| crystal | functional | minimum adsorbate–surface P–Al distance [Å] | d(C–H) in the adsorbate [Å] | d(C–P) in the adsorbate [Å] |
|---|---|---|---|---|
| P(CH3)2 on the Al/Cu-terminated η2-CuAl(001) surface, with a the longest and b the shortest cell axis | rev-vdW-DF2 | 2.45 | 1.10 | 1.85 |